First-principles data

InGaZnO4 (indium gallium zinc oxide), primary knock-on oxygen atom, layered, Ga/Zn-ordered structure, axes b < a < c, bonded to 2 Ga and 2 Zn, 182-atom cell at 0 K, kicked about 3° off [010], 33° from pointing at a bonded neighbour, on a line that passes 0.2 Å from the O atom 3.3 Å ahead by r²SCAN molecular dynamics (remark: this method missed its lab check in oxides; may be off, as a trajectory didn't conserve energy well; may depend on the k-points and the cell's size; from the kinematics of one head-on collision with a free atom) → kinematic threshold energy Eth of incident H ions for any lasting lattice damage 73.5 eV, kinematic threshold energy Eth of incident He ions for any lasting lattice damage 25.6 eV, kinematic threshold energy Eth of incident B ions for any lasting lattice damage 17.0 eV, kinematic threshold energy Eth of incident F ions for any lasting lattice damage 16.5 eV, kinematic threshold energy Eth of incident Ar ions for any lasting lattice damage 20.1 eV, kinematic threshold energy Eth of incident As ions for any lasting lattice damage 28.3 eV
AlF3 (aluminium trifluoride), primary knock-on aluminum atom, α-AlF3 structure, struck atom bonded to 6 F, 176-atom cell, T = 0 K, recoil along [0.3 0.7 -1 0.59] (four-index hexagonal axes), 9° off the nearest bond vector, passing 0.3 Å from the F atom 1.8 Å ahead by r²SCAN molecular dynamics (remark: not checked against measurements; from the kinematics of one head-on collision with a free atom) → kinematic threshold energy Eth of incident H ions for any lasting lattice damage 464 eV, kinematic threshold energy Eth of incident He ions for any lasting lattice damage 143 eV, kinematic threshold energy Eth of incident B ions for any lasting lattice damage 79.0 eV, kinematic threshold energy Eth of incident F ions for any lasting lattice damage 66.5 eV, kinematic threshold energy Eth of incident Ar ions for any lasting lattice damage 67.0 eV, kinematic threshold energy Eth of incident As ions for any lasting lattice damage 82.8 eV